- ordered PbHf0.5Ti0.5O3 (#25), titanium-site niobium (Nb_Ti), 1/4 substitution: PBE (remark: doubtful) net spin moment of the cell 0.129 μB, largest spin moment on one atom 0.043 μB
- ordered Sn0.2Si0.8C (#160), neutral silicon vacancy (V_Si) (site 2 of 4), 30-atom simulation cell: r2SCAN (remark: doubtful: the moment doesn't fit the electron count, so bands are partly filled on this k-mesh) net spin moment of the cell 3.726 μB, largest spin moment on one atom 0.487 μB
- B20 CoSi (P213), In substituting for Si, 1 in 16: PBE (remark: doubtful) net spin moment of the cell 0.403 μB, largest spin moment on one atom 0.041 μB
- ordered InP0.2As0.6Sb0.2 (#8), neutral arsenic vacancy (V_As) (site 2 of 3), 30-atom simulation cell: PBEsol (remark: doubtful) net spin moment of the cell 0.241 μB, largest spin moment on one atom 0.012 μB
- CuGaW2O8 (#3), oxygen-site nitrogen (N_O) (site 3 of 4), 3.12% N-doped: r2SCAN+D3(BJ) net spin moment of the cell 1 μB, largest spin moment on one atom 0.313 μB
- orthorhombic magnesium silicon nitride (#33), nitrogen-site oxygen (O_N) (site 1 of 2), 12.5% O-doped: TPSS net spin moment of the cell 1 μB, largest spin moment on one atom 0.231 μB
- ordered Ge1.5Si1.5N4 (#174), germanium-site indium (In_Ge), 1/6 substitution: PBE+D3(BJ) (remark: doubtful: the moment doesn't fit the electron count, so bands are partly filled on this k-mesh) net spin moment of the cell 0.846 μB, largest spin moment on one atom 0.264 μB
- Zn3SSe2 (P3m1), As substituting for S, 1 in 4: PBEsol (remark: doubtful) net spin moment of the cell 0.261 μB, largest spin moment on one atom 0.044 μB
- silicon-I, neutral vacancy (V_Si), 54-atom simulation cell: PBEsol (remark: doubtful) net spin moment of the cell 0.249 μB, largest spin moment on one atom 0.016 μB
- Al7P2As5 (#160), neutral aluminum vacancy (V_Al) (site 4 of 7), 56-atom simulation cell: r2SCAN (remark: doubtful: the moment doesn't fit the electron count, so bands are partly filled on this k-mesh) net spin moment of the cell 1.222 μB, largest spin moment on one atom 0.322 μB
- ordered Mg0.25Cd0.25Zn0.5O (#38), cadmium-site silver (Ag_Cd), 25% Ag-doped: PBE net spin moment of the cell 1 μB, largest spin moment on one atom 0.278 μB
- manganese aluminate spinel (#227), manganese-site silver (Ag_Mn), 1/8 substitution: AM05 (remark: doubtful: the moment doesn't fit the electron count, so bands are partly filled on this k-mesh) net spin moment of the cell 5.159 μB, largest spin moment on one atom 4.280 μB
- MnNiTi2O6 (#146), nickel-site gold (Au_Ni), 1/4 substitution: PBE net spin moment of the cell 13 μB, largest spin moment on one atom 3.738 μB
- TaNbO5 (#6), neutral oxygen vacancy (V_O) (site 5 of 5), 28-atom simulation cell: PBE (remark: doubtful: the moment doesn't fit the electron count, so bands are partly filled on this k-mesh) net spin moment of the cell 1.314 μB, largest spin moment on one atom 0.568 μB
- ordered Ga0.25Al0.75N (#6), aluminum-site zinc (Zn_Al) (site 3 of 3), 1/12 substitution: PBEsol (remark: doubtful: the moment doesn't fit the electron count, so bands are partly filled on this k-mesh) net spin moment of the cell 0.756 μB, largest spin moment on one atom 0.141 μB
- ordered GeS0.25Se0.75, sulfur-site iodine (I_S) in a sheet, 1/4 substitution: MS2 (remark: doubtful) net spin moment of the cell 0.494 μB, largest spin moment on one atom 0.072 μB
- wurtzite AlP (P63mc), Pb substituting for Al, 1 in 18: PBEsol (remark: doubtful) net spin moment of the cell 0.233 μB, largest spin moment on one atom 0.021 μB
- WSSe, neutral tungsten on the sulfur site (W_S) in a sheet, 36-atom simulation cell: PBE net spin moment of the cell 2 μB, largest spin moment on one atom 1.435 μB
- ordered In0.2Ga0.8Sb (#8), neutral gallium on the antimony site (Ga_Sb) (site 5 of 5), 30-atom simulation cell: PBEsol (remark: doubtful) net spin moment of the cell 0.329 μB, largest spin moment on one atom 0.029 μB
- ordered Ga0.5Al1.5O3 (#146), aluminum-site tin (Sn_Al) (site 2 of 3), 8.33% Sn-doped: PBEsol (remark: doubtful) net spin moment of the cell 0.926 μB
- ordered MoS0.5Se1.5 (#156), molybdenum-site indium (In_Mo) (next to 6 Se), 12.5% In doping, -0.75% biaxial strain in the (0001) plane: r2SCAN (remark: doubtful: the moment doesn't fit the electron count, so bands are partly filled on this k-mesh) net spin moment of the cell 2 μB, largest spin moment on one atom 0.466 μB
- YScF6 (#225), yttrium-site zirconium (Zr_Y), 1/4 substitution: PBE net spin moment of the cell 1 μB, largest spin moment on one atom 0.475 μB
- Li4PH (#15), neutral hydrogen vacancy (V_H), 24-atom simulation cell: PBEsol net spin moment of the cell 0.955 μB, largest spin moment on one atom 0.027 μB
- WSeTe, Bi substituting for W in a sheet, 1 in 12: WC net spin moment of the cell 0.998 μB, largest spin moment on one atom 0.261 μB